DFT results

According to r2SCAN with HSE06 band edges, Sr5Ge3 on Si(001) has an n-SBH of 0.161 eV and a p-SBH of 0.958 eV.
At the r2SCAN with HSE06 band edges level, Sc3Si5 on Cd2SeTe(110) (remark: this method failed a lab check: a barrier's change between two contacts on one III–V crystal; this method failed a lab check: a barrier's change between two nitrides or other such compounds on Si or Ge) shows an n-SBH of -0.109 eV and a p-SBH of 1.21 eV.
According to r2SCAN+rVV10 with HSE06 band edges, Cr(110) on top of La2O3(0001) has an n-SBH of 0.828 eV.
According to r2SCAN+rVV10 with HSE06 band edges, the orthorhombic ScGe(010)/tetragonal CuAlS2(110) interface (remark: this method failed a lab check: a barrier's change between two metals on one substrate) has an n-SBH of 1.45 eV and a p-SBH of 1.68 eV.
At the r2SCAN+rVV10 with HSE06 band edges level, an Ag(111) contact to ML arsenene (remark: this method failed a lab check: a barrier's change between two contacts, against spectra) shows an n-SBH of 0.496 eV and a p-SBH of 1.61 eV.
At the r2SCAN+rVV10 with HSE06 band edges level, the hexagonal NbSe2(0001)/wurtz-stannite Cu2MgSiSe4(110) interface (remark: this method failed a lab check: a barrier's change between two metals on one substrate) shows an n-SBH of 1.60 eV and a p-SBH of 0.519 eV.
According to r2SCAN+rVV10 with HSE06 band edges, a Pb(111) contact to ML SnS2 (remark: this method failed a lab check: a barrier's change between two contacts, against spectra) has an n-SBH of 0.163 eV and a p-SBH of 2.30 eV.
According to r2SCAN+rVV10 with HSE06 band edges, the orthorhombic NiSi(011)/tetragonal GeO2(101) interface, fit 2 (remark: this method failed a lab check: a barrier's change between two metals on one substrate) has an n-SBH of 0.413 eV and a p-SBH of 3.34 eV.